Calculated properties

## Ca2PbTeO6 (space group R3)
r2SCAN results
r²SCAN bandgap excluding SOC: 3.12 eV

## clinopyroxene ZnSiO3 (space group C2/c)
r2SCAN results
r²SCAN bandgap excluding SOC: 4.21 eV

## SrCaTe2 (space group P4/mmm)
r2SCAN results
r²SCAN bandgap excluding SOC: 2.02 eV

## Os2Ge3 (space group Pbcn)
r2SCAN results
r²SCAN bandgap excluding SOC: 0.90 eV

## PtSe (space group P42/m)
r2SCAN results
r²SCAN bandgap excluding SOC: 0.31 eV

## KNaCuCl3 (space group Cmcm)
r2SCAN results
r²SCAN bandgap excluding SOC: 2.76 eV

## MoO2(HPO4)·H2O (space group P21/m)
r2SCAN results
r²SCAN bandgap excluding SOC: 3.50 eV

## ordered BaHf0.75Ti0.25O3 (space group Amm2)
r2SCAN results
r²SCAN bandgap excluding SOC: 3.38 eV